orthorhombic Li3Lu2Pt3ScSi3 [#44]; r²SCAN; lowest optical phonon frequency at Γ (imaginary shown as negative): 62.79 cm-1